Simulation summary

DFT-r2SCAN predicts that rhombohedral Ni15Fe2Ca2 (R-3m, no. 166) has a bulk elastic modulus of 151 GPa. r2SCAN+rVV10 predicts that V_{Cd}^× in cubic ordered Hg0.25Cd0.75Se (P-43m, no. 215) (Cd-rich conditions) has a defect formation energy of 3.2 eV. DFT-r2SCAN gives the rhombohedral GaBiO3 (01-12) surface (R3c, no. 161) a surface formation energy of 0.8 J/m^2. r2SCAN+rVV10 gives orthorhombic Al2Co3B2 (Cmmm, no. 65) a cell volume per atom of 10 A^3/atom. r2SCAN+rVV10 gives the rhombohedral Ta3Se4 (10-11) surface (R-3, no. 148) a workfunction of 4.7 eV. the study of a defect (r2SCAN+rVV10, along one configuration coordinate) gives Mn on In's site in ZnInAsSe (R3m) a full width at half-maximum (FWHM) of the defect-related PL band at room temperature of 0.23 eV and a Huang-Rhys factor of the defect of 8.7. DFT-r2SCAN predicts that the orthorhombic Cd2Rh2B (021) surface (Cmcm, no. 63) has a surface formation energy of 1.1 J/m^2. r2SCAN+rVV10 gives monoclinic RhAuTe4 (C2/m, no. 12) a bulk elastic modulus of 55 GPa. DFT-r2SCAN predicts that the (101) surface of Ta2Ge (Pnma) has a surface formation energy of 2.3 J/m^2. r2SCAN+rVV10 gives trigonal SnTi4Se8 (P-3m1, no. 164) a bulk elastic modulus of 40 GPa. r2SCAN+rVV10 gives tetragonal Bi4Sr10O3 (I4/mmm, no. 139) a cell volume per atom of 29 A^3/atom. DFT-r2SCAN gives rhombohedral Bi2Se2S (R-3m, no. 166) an absolute CBM offset between spin channels of 0.00 eV, a CB to CB+1 separation ΔE at the CBM k-point of 1.12 eV, a smallest energy separation to the next band among states near the valence band maximum of 1.25 eV, a hole effective mass in the lightest direction of 0.19 m₀, a highest hole effective mass in any crystal direction of 0.31 m₀ and an absolute VBM offset between spin channels of 0.00 eV. DFT-r2SCAN predicts that V_{Ga}^× in monoclinic Ga2MnF6 (C2/c, no. 15) has a ΔM_tot per vacancy of 1 Bohr magnetons. DFT-r2SCAN predicts that Mg2Mn3O7 (P-1) has a magnetic moment of 0.0 μB per atom. r2SCAN+rVV10 gives Ca5Sb3 (P63/mcm) a bulk elastic modulus of 41 GPa. DFT-r2SCAN predicts that the (101) surface of Cu2Al2TeS3 (C2) has a surface formation energy of 0.5 J/m^2.